Calculated properties

Calculations on Pb7TeO13 [R3m] with r²SCAN yield an energy spacing of the two uppermost valence bands of 0.03 eV.